Within RPBE//rev-vdW-DF2, NH3 adsorbed on ethylbenzene-precovered Ru(0001) (1.3 PhEt/nm²) (1.59 nm² cell, PhEt: ethylbenzene) (remark: the same calculation in rev-vdW-DF2 missed its lab check on clean surfaces; the clean surface's cell may differ in width) is found to have an adsorption energy difference from the bare surface (positive if weaker) of 0.22 eV. Within r2SCAN+rVV10//rev-vdW-DF2, H2/Rh(111) with 2.5 acac nm⁻² preadsorbed (1.57 nm² cell, acac: acetylacetonate) (remark: the same calculation in rev-vdW-DF2 missed its lab check on clean surfaces; it may split as it lands; the slab's lower magnetic state isn't used; the clean surface's cell may differ in width) is found to have an adsorption energy difference from the bare surface (positive if weaker) of 0.13 eV. Within RPBE//rev-vdW-DF2, Mo(CH2CHCH2)Cp(CO)2 adsorbed on Mo(110) precovered with 1.7 CH2CHCH2 per nm² (1.75 nm² cell) (remark: the same calculation in rev-vdW-DF2 missed its lab check on clean surfaces; an adsorbed state may be short-lived; it may split as it lands) is found to have an adsorption energy difference from the bare surface (positive if weaker) of 0.60 eV. NO/Ir(111) (methylcyclopentadienyl precoverage 1.9 nm⁻²) (1.61 nm² cell) was studied in optB88-vdW//rev-vdW-DF2 (remark: the same calculation in rev-vdW-DF2 missed its lab check on clean surfaces; the clean surface's cell may differ in width), where its adsorption energy difference from the bare surface (positive if weaker) equals -0.10 eV.